formula	system	functional	remark	result
Re at the Cu(111)/3C-SiC(111) coincidence interface with Si-terminated SiC	substituting for Cu 0.7 Å from the interface plane, one solute atom per 0.72 nm², matched at 13:9 surface cells, rotated by 13.9°, SiC strained by -1.4% and -1.4%	r²SCAN	not checked against measurements; an idealized interface, with no sites tried inside the SiC	segregation energy from substitutional solution in bulk copper (negative when the solute is bound) -0.80 eV
Cu (fcc) sigma-9 (114)[1-10] symmetric tilt boundary containing Si	substituting for Cu 1.0 Å from the boundary plane, one solute atom per 1.08 nm²	r²SCAN	this method missed its lab check	segregation energy from substitutional solution in bulk copper (negative when the solute is bound) -0.03 eV
Ti at the coherent Cu(111)/bilayer h-BN interface	most stable interstitial site that displaces no host atom, one solute atom per 0.66 nm², matched at 1:1 surface cells, rotated by 0°, BN strained by 0.7% and 0.7%	r2SCAN+rVV10	not checked against measurements; an idealized interface, with no sites tried inside the BN	segregation energy from substitutional solution in bulk copper (negative when the solute is bound) 1.25 eV
P at the Cu(001)/TiN(001) coincidence interface	one solute atom per 0.83 nm², matched at 13:9 surface cells, rotated by 33.7°, TiN strained by 1.5% and 1.5%	GGA-PBEsol	not checked against measurements; an idealized interface, with no sites tried inside the TiN	solute segregation energy to the lowest-energy site from a substitutional site in bulk Cu (negative if bound) -0.90 eV